Calculated properties

compound & space group & method & mean atomic volume [Å^3/atom] \\
\hline
W2Rh3Ir3 & Pm & r²SCAN & 14.2 \\
monoclinic lanthanum ytterbium aluminum oxide LaYbAl3O7 & P21 & r²SCAN & 13.1 \\